HSEsol predicts that the (110) surface of Mn-Co-Ga compound MnCo3Ga4 (P4/mmm) (3.9 Å thick layer) has a calculated band gap of 0.00 eV.
SOGGA gives the (001) surface of Sr-Cu-Sn compound SrCuSn2 (Cmcm) (6.8 Å thick layer) a calculated band gap of 0.00 eV.
HISS gives Pt5NiGe3 (Amm2) a calculated band gap of 0.00 eV.
HSE06 predicts that the (100) surface of Nb-Ni compound Nb8Ni (I4/mmm) (9.6 Å thick layer) has a calculated band gap of 0.00 eV.
HSE12 predicts that ordered CdS0.25Se0.5Te0.25 (Amm2) has a calculated band gap of 1.42 eV.
BEEF-vdW gives the (311) surface of CaF2-type Al2Pt (3.6 Å thick layer) a calculated band gap of 0.00 eV. In experiments on bulk Al2Pt (Fm-3m), the band gap is 0 eV (a metal, no gap).
HLE17 gives AgAlSeSO8 (Cm) a calculated band gap of 3.59 eV.
TASK gives CsMgI3 (cesium magnesium iodide) (P6_3/mmc) a calculated band gap of 5.43 eV. Measurements on it find a band gap of 4.8 eV (CsNiCl3 type, approximate value).
HSE06 gives the (110) surface of BaCaZn (P4/nmm) (5.4 Å film) a calculated band gap of 0.00 eV.
r2SCANh gives Ag4Ga4Se3S5 (P1) a calculated band gap of 2.03 eV.
AM05 gives the Mn-Pd-In compound MnPd2In (Fm-3m) a calculated band gap of 0.00 eV.
BEEF-vdW predicts that the (100) surface of ScNiSi3 (scandium nickel silicide) (Cmmm) (5.7 Å thick layer) has a calculated band gap of 0.00 eV.
HSE06 gives the (110) surface of CdHg2Se2Te (Cmc2_1) (19.8 Å thick layer) a calculated band gap of 1.02 eV.
N12-SX gives a slab cut parallel to the (110) plane of Ca-Y-Ir compound CaYIr (thickness ≈ 7 Å, Sr substituted for the outermost Ca) a calculated band gap of 0.00 eV.
WC predicts that CaGe2O7Zr (C2) has a calculated band gap of 4.06 eV.
HSE12s gives the (110) surface of Ti-Rh-Ga compound TiRh5Ga4 (P4/mmm) (6.2 Å thick layer) a calculated band gap of 0.00 eV.
r2SCAN+rVV10 gives the (100) surface of FeTi2Si2 (iron titanium silicide) (P4/mbm) (6.0 Å thick layer) (remark: doubtful) a calculated band gap of 0.00 eV.
r2SCAN predicts that a slab cut parallel to the (11-20) plane of Ni-Au-In compound NiAuIn2 (thickness ≈ 8 Å, Ag substituted for the outermost In) has a calculated band gap of 0.00 eV.
PBEsol predicts that the (100) surface of Sr-Pd-In-Sn compound SrPd2InSn (P4/nmm) (4.7 Å thick layer) has a calculated band gap of 0.00 eV.
HSE06 predicts that Ag2GaBO4 (I-4) has a calculated band gap of 2.07 eV.
r2SCAN+D3(BJ)-ATM gives the (010) surface of MgSc5Se6 (C2/m) (17.2 Å film) a calculated band gap of 0.00 eV.
r2SCAN gives the (11-20) surface of Mo2Ru4CuAl (R-3m) (4.3 Å film) a calculated band gap of 0.00 eV.
HSE06+D3 predicts that an ultrathin sheet of BGaNP (C2/m) (3 layers thick) (remark: doubtful: the k-points may have missed a band edge, or a crossing of bands) has a calculated band gap of 2.19 eV.
LDA gives the (11-20) surface of MgCdZn2Te4 (P3m1) (6.6 Å film) a calculated band gap of 2.27 eV.